| Compound | Symmetry | Functional | Result |
|---|---|---|---|
| Sc2Co5GaSi2 | P4/mbm | r²SCAN | gallium 4p occupation number per atom 2.6; Ga 4p-band center vs. EF (occupied states) -3.44 eV; silicon 3p occupation number per atom 3.0; Si 3p-band center vs. EF (occupied states) -4.44 eV |
| monoclinic RhCo3As4 | Pm | r²SCAN | arsenic 4p occupation number per atom 3.5; As 4p-band center vs. EF (occupied states) -4.79 eV |
| orthorhombic AlYO3 | Pmc2_1 | r²SCAN | yttrium 4d occupation number per atom 1.2; DOS-weighted average of E − E_VBM over occupied Y 4d states -2.62 eV; aluminum 3p occupation number per atom 0.7; DOS-weighted average of E − E_VBM over occupied Al 3p states -3.64 eV; oxygen 2p occupation number per atom 5.1; DOS-weighted average of E − E_VBM over occupied O 2p states -2.23 eV |
| orthorhombic AlGa2Co | Cmcm | r²SCAN | aluminum 3p occupation number per atom 1.9; Al 3p-band center vs. EF (occupied states) -4.83 eV |